formula, space group, system, method, remark, result
PtC2O4, P21/c, -, WC, doubtful, average electron effective mass 1.64 mₑ
In2Ga2PSb3, P3m1, -1.6% biaxial strain in the (0001) plane, LDA, -, calculated E_gap 0.00 eV
ordered W0.75Mo0.25O3, Pmmm, -0.8% (010) biaxial strain, r2SCAN, doubtful, harmonic mean of the directional hole effective masses 1.659 mₑ
PtCo2, P-3m1, -, WC, -, density of states within about 0.2 eV of the Fermi energy 0.838 states/eV per atom; mean Fermi velocity ⟨v_F⟩ 4.038 10⁵ m/s; degree of spin polarisation around E_F -57.72 %; largest local spin magnetic moment μ_spin 1.800 Bohr magnetons
GaSrSiH, P3m1, +1.2% (10-10) biaxial strain, MS2, -, average electron effective mass 0.27 mₑ
AuAgRh8, P2/m, -, vdW-DF3-opt1, doubtful: it includes the strain energy of another functional's geometry, formation enthalpy 0.08 eV/atom
Si7C6Ge, R3m, at 3 GPa, GFN1-xTB (tight binding), -, volume per atom 12.7 Å^3/atom
ZnHg4SeTe4, R3m, uniaxial strain ε = +0.5% along [0001], GAM, -, volume per atom 36.6 Å^3/atom
CaGaP2O8, C2/m, on the lattice of BaGaP2O8, PBEsol, -, reflectance at 589 nm 3.965 %; n at 589 nm 1.459; imaginary refractive index (589 nm) 0.174; n at 193 nm 1.973; imaginary refractive index (193 nm) 0.387
PtTiSr2O6, Fm-3m, -, EV93, -, optical absorption threshold at 10 per micron 2.578 eV; reflectance at 589 nm 24.94 %; n at 589 nm 2.991; imaginary refractive index (589 nm) 0.098; n at 193 nm 1.550; imaginary refractive index (193 nm) 1.150
In3CoSb3, Fmm2, -, PBEsol, -, net magnetization 0.10 μB/atom
cubic perovskite NiAgF3, Pm-3m, -, r2SCAN, -, largest local spin magnetic moment μ_spin 1.707 Bohr magnetons
HgK2SiTe4, I-42m, uniaxial strain ε = +0.75% along [001], PBE0, -, volume per atom 34.0 Å^3/atom
Al3CoTi2, P6_3/mmc, -, optB86b-vdW+SOC, -, net magnetization 0.28 μB/atom
PtAg2I3Br, Amm2, -, r2SCAN, -, formation enthalpy -0.28 eV/atom
Fe5SnAl4, P4/mmm, -, PBEsol, -, formation enthalpy -0.23 eV/atom